Calculated properties

Calculations on Ba₄CoNi₃Ga₈ in Cm, No. 8 with HISS (remark: doubtful: it includes the strain energy of another functional's geometry) yield a BaNiGa₂–BaCoGa₂ mixing energy (Cmcm endmembers as reference) of -1.121 meV per atom.